With Boltzmann equation in r²SCAN, with N's mass set to 56, we obtain for InHf2N (P63/mmc, hexagonal) (temperature: 300, grain: 20, mass of: N, mass: 56.0) (remark: without scattering by electrons; metallic, and in good metals electrons carry most of the heat; the lattice part leaves out scattering by electrons, so may be too high) an average lattice thermal conductivity at 300 K (BTE, r2SCAN) with the atomic mass of one element changed of 13.70 W/m·K, a lattice thermal conductivity along the most conductive direction at 300 K (BTE, r2SCAN, atomic mass of one element changed) of 16.21 W/m·K, a minimum over directions of the lattice thermal conductivity κl at 300 K from r2SCAN Boltzmann transport with mass substitution on one element of 8.68 W/m·K, a lattice thermal conductivity anisotropy κ_max/κ_min at 300 K with one element's mass changed (BTE, r2SCAN) of 1.87, an isotopically pure average lattice thermal conductivity at 300 K (r2SCAN, BTE, one element's mass changed) of 13.90 W/m·K and a r2SCAN phonon thermal conductivity in the a direction at 300 K from Boltzmann transport theory with one element's mass artificially altered of 16.21 W/m·K.
With r2SCAN, we obtain for BiLi3O4 (P2/c, monoclinic) a bulk elastic modulus of 85 GPa.
Calculations on Al2Cu2Se3S (C2, monoclinic) with AMSET without the carriers' screening of phonons (r²SCAN's bands fitted to HSE06's, with spin-orbit coupling) yield a hole mobility at 600 K (AMSET) of 14 cm²/(V s), a maximum p-type power factor at 600 K from AMSET of 13.2 μW/(cm K²), an AMSET-predicted Seebeck coefficient α at nh = 10¹⁹ cm⁻³ and T = 600 K of 433 μV/K, a maximum p-type thermoelectric figure of merit at 600 K (assumed κL) of 0.45, an AMSET-calculated p-type mobility at 600 K along the axis with the second-highest mobility of 12 cm²/(V s) and a polar optical phonon scattering rate of holes in the pure crystal at 600 K of 110.2 per ps.
With TASK, we obtain for gahnite (zinc aluminate) a calculated offset of the lowest direct gap above the band gap from the TASK meta-GGA of 0.00 eV.
With HSE06 with independent particles, we obtain for Ca2TmTaO6 (Imm2) an Abbe value based on the HSE06 electronic structure of 39.3, a HSE06 high-frequency dielectric constant in the independent-particle approximation of 3.53 and a linear absorption coefficient at a wavelength of 193 nm from HSE06 hybrid-functional bands of 20.84 per μm.
Calculations on BaLiSb (P63/mmc, hexagonal) (temperature: 300, mass of: Li, mass: 28.0) with Boltzmann equation in r²SCAN+rVV10, with Li's mass set to 28 yield an average lattice thermal conductivity at 300 K (BTE, r2SCAN) with the atomic mass of one element changed of 2.68 W/m·K, a lattice thermal conductivity along the most conductive direction at 300 K (BTE, r2SCAN, atomic mass of one element changed) of 2.79 W/m·K, a minimum over directions of the lattice thermal conductivity κl at 300 K from r2SCAN Boltzmann transport with mass substitution on one element of 2.46 W/m·K, a lattice thermal conductivity anisotropy κ_max/κ_min at 300 K with one element's mass changed (BTE, r2SCAN) of 1.13, an isotopically pure average lattice thermal conductivity at 300 K (r2SCAN, BTE, one element's mass changed) of 2.71 W/m·K and a r²SCAN BTE mode-averaged phonon linewidth normalized by frequency at 300 K with mass substitution on one element of 1.56 %.
Calculations on Fe5Ge2B (I4/mcm) with r²SCAN, from the optical spectrum yield a Drude plasma frequency of 2.94 eV.
With r2SCAN, we obtain for an InCuLa2S5(102) slab (Pnma, orthorhombic) a specific surface energy of 0.76 J/m^2.